{"compound": "NBN* → BN* + N* on Mo(110)", "method": "rev-vdW-DF2", "remark": "not checked against measurements", "energy of reaction with all species adsorbed separately [eV]": -0.20}
{"compound": "amorphous Al2O3 film surface with an areal OH density of 7.2/nm²", "system": "reaction O-H* + BCl3 → O-BCl2* + HCl, 1.11 nm² surface unit cell", "method": "rev-vdW-DF2//r²SCAN+rVV10", "remark": "not checked against measurements; one patch of a glass that a learned potential made; other bonds change too; the slab has a lower form", "reaction energy from the separated reactants to the adsorbed products [eV]": -1.50, "E(separated products) − E(separated reactants) [eV]": -1.03, "desorption energy of the gaseous by-product [eV]": 0.47}
{"compound": "OH-terminated a-HfO2, 6.7 OH/nm²", "system": "etch step *Hf + *OH + HF(g) → *Hf-F + H2O(g) (HF turning OH into H2O), surface unit cell of 1.19 nm²", "method": "r²SCAN+rVV10", "remark": "not checked against measurements; one patch of a glass that a learned potential made; other bonds change too", "energy of reaction between the separated reactants and the separated products [eV]": -0.58, "energy of the adsorbed products relative to the separated reactants, before desorption [eV]": -1.55}
{"compound": "CNH2* dissociation into NH2* and C* on Ni(111)", "method": "rev-vdW-DF2", "remark": "not checked against measurements", "energy of reaction with all species adsorbed separately [eV]": 0.64}
{"compound": "surface dissociation step CH3CCHC* + * → CH2CCHC* + H* on Al/Ir-terminated IrAl(110)", "method": "rev-vdW-DF2", "remark": "not checked against measurements", "energy of reaction with all species adsorbed separately [eV]": -0.18}
{"compound": "reaction SiI* → I* + Si* on Si-terminated MnP-type RhSi(011) (axes b < a < c)", "method": "optB88-vdW//rev-vdW-DF2", "remark": "not checked against measurements", "energy of reaction with all species adsorbed separately [eV]": -0.34}
{"compound": "NH* + * → H* + N* on Cu(111), with * a surface site", "method": "optB88-vdW//rev-vdW-DF2", "remark": "not checked against measurements", "energy of reaction with all species adsorbed separately [eV]": 1.27}
{"compound": "cyclo[CH2CH2CH2CH2CH2]* → cyclo[CH2CH2CH2CH2CH]* + H* on W(110)", "method": "RPBE//rev-vdW-DF2", "remark": "not checked against measurements", "energy of reaction with all species adsorbed separately [eV]": -0.32}
{"compound": "Si0.5Ge0.5(100)-2×1 with one H saturating the dangling bond of each dimer atom", "system": "etch step (*Ge)2(*SiH)GeH + F(g) → (*Ge)2(*SiH)Ge• + HF(g) (F• taking H), 1.22 nm² supercell", "method": "HSE06-D3(BJ)//r²SCAN+rVV10", "remark": "not checked against measurements; one random arrangement of the alloy", "net energy change from isolated reactants to isolated products [eV]": -2.79, "reaction energy ΔE_r (free reactants to adsorbed products, desorption excluded) [eV]": -2.98, "desorption energy of the gas-phase product [eV]": 0.20}
{"compound": "SiH3N(C(CH3)(NCH(CH3)2))(CH(CH3)2)* → iPr-amd* + SiH3* on Co(0001)", "system": "iPr-amd: N,N'-diisopropylacetamidinate", "method": "r²SCAN+rVV10//rev-vdW-DF2", "remark": "not checked against measurements", "energy of reaction with all species adsorbed separately [eV]": -2.35}
{"compound": "surface dissociation step CH2CHCH* + * → CHCHCH* + H* on Al/Ni-terminated NiAl(110)", "method": "optB88-vdW//rev-vdW-DF2", "remark": "not checked against measurements", "energy of reaction with all species adsorbed separately [eV]": 0.07}
{"compound": "amorphous Si3N4 film surface with NH2 and NH site densities of 4.3 and 4.3 nm⁻², respectively", "system": "reaction [C5H9O2]* + Mo(CO)6 → [C5H9O2]Mo(CO)5* + CO at a full inhibitor layer of pivalic acid (bound by tBuCOOH + NH2* → C5H9O2* + NH3; 3.4 per nm²), 1.16 nm² surface unit cell", "method": "ωB97M-V//r²SCAN+rVV10", "remark": "not checked against measurements; its edge-sharing tetrahedra may be unusually reactive; one patch of a glass that a learned potential made; the slab has a lower form", "reaction energy from the separated reactants to the adsorbed products [eV]": 1.12, "E(separated products) − E(separated reactants) [eV]": 1.17}
{"compound": "the reaction N2* → 2 N* on Mo/N-terminated β-Mo2N(001)", "method": "RPBE//rev-vdW-DF2", "remark": "not checked against measurements", "energy of reaction with all species adsorbed separately [eV]": -1.05}
{"compound": "the reaction AlClF* → AlCl* + F* on Al-terminated Al3Ti(110)", "method": "optB88-vdW//rev-vdW-DF2", "remark": "this method puts whole depositions too far uphill", "energy of reaction with all species adsorbed separately [eV]": 0.51}
{"compound": "surface reaction SiH2N(CH3)2(ads) → SiHN(CH3)2(ads) + H(ads) on C49-TiSi2(021) with Si termination (lattice parameters a < c < b)", "method": "RPBE//rev-vdW-DF2", "remark": "not checked against measurements", "energy of reaction with all species adsorbed separately [eV]": -0.53}
{"compound": "C5H6(ad) → C5H5(ad) + H(ad) on the (10-11) facet of Ru", "method": "optB88-vdW//rev-vdW-DF2", "remark": "not checked against measurements", "energy of reaction with all species adsorbed separately [eV]": -0.61}
{"compound": "hydrogenated amorphous silicon nitride (a-SiN:H, 20 at.% H, Si44N62H26 supercell)", "system": "reaction Si-N + NH3 → Si-NH2 + H-N of one molecule with one Si-N bond, 3-bond average, typical sites", "method": "PBE0-D3(BJ) on r²SCAN+rVV10 geometries", "remark": "the same calculation in r2SCAN+rVV10 missed its lab check on reaction energies; the glass is a bond-switching model; at some sites the attacked bond doesn't fully break", "energy change on reaction, starting from the free gas and the gas-free glass (negative when favoured) [eV]": 2.20}
{"compound": "pristine RuO2(110)", "system": "reaction H2 → H* + H*, 1.18 nm² surface unit cell", "method": "rev-vdW-DF2//r²SCAN+rVV10", "remark": "not checked against measurements; its electronic state is in doubt; r2SCAN+rVV10's magnetism here may be an artefact", "reaction energy from the separated reactants to the adsorbed products [eV]": -0.95}
{"compound": "splitting of Al(C2H5)2I* into Al(C2H5)I* and C2H5* on the Al3Ta(110) surface with aluminum as the outermost layer", "method": "r²SCAN+rVV10//rev-vdW-DF2", "remark": "this method puts whole depositions too far uphill", "energy of reaction with all species adsorbed separately [eV]": 0.32}
{"compound": "the reaction CFO* → CO* + F* on Rh(111)", "method": "r²SCAN+rVV10//rev-vdW-DF2", "remark": "not checked against measurements; the slab's lower magnetic state isn't used", "energy of reaction with all species adsorbed separately [eV]": -0.91}
{"compound": "otherwise H-covered Si0.75Ge0.25(001)-2×1, strained to the lattice of Si (−1.0%)", "system": "reaction Cl* + H* → HCl(g) (recombinative desorption) at the two atoms of one dimer (Si-Cl and Si-H), 2.36 nm² cell", "method": "ωB97M-V//r²SCAN+rVV10", "remark": "not checked against measurements; one random arrangement of the alloy", "reaction energy with products at infinite separation [eV]": 3.15, "E_rxn, adsorbed final state, no desorption [eV]": 2.84, "desorption energy of the gaseous product [eV]": 0.31}
{"compound": "reaction Co(tmeda)Cl2* → Co(CH3N(CH2)CH2CH2N(CH3)CH3)Cl2* + H* on Si-terminated CoSi2(111)", "system": "tmeda: tetramethylethylenediamine", "method": "optB88-vdW//rev-vdW-DF2", "remark": "this method puts whole depositions too far uphill", "energy of reaction with all species adsorbed separately [eV]": -0.14}
{"compound": "hydrogen-passivated silicon (001) 2×1 surface at −1.5% strain parallel to the surface", "system": "reaction Sn (second layer) + Si (top layer) → Sn (top layer) + Si (second layer) (direct exchange between the top two layers; the two bonded atoms swap places directly, with no adatom or vacancy to help), surface cell area 2.29 nm²", "method": "RPBE//r²SCAN+rVV10", "remark": "not checked against measurements", "reaction energy, E(products) − E(reactants) [eV]": -0.06}
{"compound": "reaction Ir(C2H4)2(Cp)* + H* → Ir(C2H4)2* + CpH* on Si-terminated IrSi(011) (axes b < a < c)", "method": "r²SCAN+rVV10//rev-vdW-DF2", "remark": "this method puts whole depositions too far uphill; an adsorbed state has a lower form, perhaps behind a barrier", "energy of reaction with all species adsorbed separately [eV]": -2.60}
{"compound": "amorphous SiO2 with 4.1 Si-CH3 per nm²", "system": "etch step (*O)3Si(CH3) + HCl(g) → (*O)2SiCl(CH3) + *OH (HCl breaking the Si-O back bond), at the Si that starts bonded to O at 1.61, O at 1.64, O at 1.66 and C at 1.84 Å, whose 1.66 Å bond breaks, 1.45 nm² cell", "method": "HSE06-D3(BJ)//r²SCAN+rVV10 with a ωB97M-V cluster correction", "remark": "not checked against measurements; may include the release of crowding strain; one patch of a glass that a learned potential made; one site of one small amorphous model", "reaction energy ΔE_r (product relative to isolated reactants) [eV]": -0.97}
{"compound": "Si(100)-(2×1) passivated with one F per dimer atom (two per dimer)", "system": "etch step (*Si)2(*SiF)Si• + ClF3(g) → (*Si)2(*SiF)SiF + ClF2(g) (the dangling bond taking F from ClF3), surface unit cell of 1.18 nm²", "method": "HSE06-D3(BJ)//r²SCAN+rVV10", "remark": "not checked against measurements; a structure isn't fully relaxed; other bonds change too", "energy of reaction between the separated reactants and the separated products [eV]": -3.55, "product desorption energy [eV]": 2.25}
{"compound": "glassy Ga2O3", "system": "reaction Ga-O + H2O → Ga-OH + H-O of one molecule with one Ga-O bond, single typical site: bond length 1.84 Å, Ga under attack with 5 O neighbors, departing O with 3 Ga neighbors and angles to the bond of 99° and 129°", "method": "r²SCAN on r²SCAN+rVV10 geometries", "remark": "the same calculation in r2SCAN+rVV10 missed its lab check on reaction energies; a learned potential made the glass; other bonds change too; the search is unsure in glasses with a metal; the attacked bond doesn't fully break", "energy change on reaction, starting from the free gas and the gas-free glass (negative when favoured) [eV]": -0.14}
{"compound": "breakup of surface-bound Ti(CH3CH(CH2)CH3)Cl3 into TiCl3 and CH3CH(CH2)CH3 adsorbates on aluminum-terminated gamma-TiAl(110)", "method": "RPBE//rev-vdW-DF2", "remark": "this method puts whole depositions too far uphill; may include the slab's own magnetism", "energy of reaction with all species adsorbed separately [eV]": -0.05}
{"compound": "transformation of surface-bound Ta(NH3)Cl2 into surface-bound Ta(HCl)(NH2)Cl on the nitrogen-terminated (10-11) face of epsilon-TaN", "method": "rev-vdW-DF2", "remark": "this method puts whole depositions too far uphill", "energy of reaction with all species adsorbed separately [eV]": 1.26}
{"compound": "reaction MeCpH* → (MeCp)* + H* on Ir(111)", "system": "MeCpH: 1-methylcyclopentadiene", "method": "r²SCAN+rVV10//rev-vdW-DF2", "remark": "not checked against measurements", "energy of reaction with all species adsorbed separately [eV]": -0.45}
{"compound": "reaction Ru(acac)* → Ru(CH3C(O)CC(CH3)O)* + H* on Al-terminated RuAl(100)", "system": "acac: acetylacetonate", "method": "rev-vdW-DF2", "remark": "this method puts whole depositions too far uphill", "energy of reaction with all species adsorbed separately [eV]": 0.70}
{"compound": "reaction iPr-amd* → CH3CH(CH2)NC(CH3)NCH(CH3)CH3* + H* on Al/Co-terminated CoAl(110)", "system": "iPr-amd: N,N'-diisopropylacetamidinate", "method": "r²SCAN+rVV10//rev-vdW-DF2", "remark": "not checked against measurements; the slab's lower magnetic state isn't used", "energy of reaction with all species adsorbed separately [eV]": -0.93}